Calculated properties

Bi8Pt3Rh (space group P2/m), elements: Pt and Rh
functional: r2SCAN+rVV10
energy of the cheapest swap of Pt and Rh: -0.05 eV